First-principles data

We ran PBEsol + harmonic transition-state theory on rescaled r2SCAN geometries and vibrations on interstitial O diffusion in nickel monosilicide (Pnma) (∥ [010], fastest axis) (remark: not checked against measurements) and found that its log10 of the diffusion coefficient in m²/s at 100 °C is -12.2, its log10 of the diffusion coefficient in m²/s at 400 °C is -9.7, its log10 of the diffusion coefficient in m²/s at 800 °C is -8.7, its Arrhenius activation energy Ea of diffusion at 400 °C is 0.39 eV and its log10 of the diffusion pre-exponential factor D0 (m²/s) at 400 °C is -6.7.
We ran HSE06 on r2SCAN geometries on an In atom (bonded to 5 O; to 4 O without the defect; 3.25 Å from the defect) at an O vacancy holding one H (charge -1; as H on metal; the missing O was bonded to 3 In; nearest metals In at 1.7 Å, In at 1.9 Å, In at 2.2 Å, In at 3.3 Å and In at 3.7 Å) in a-In2O3 (remark: such values missed their lab check, which had only other elements; a learned potential made the glass; the structure isn't a minimum in HSE06; it may ionize in a larger cell; metals trap two of the electrons, and in HSE06 such forms are almost never as stable as charge +1) and found that its QCC C_Q for In-115 is -175 MHz.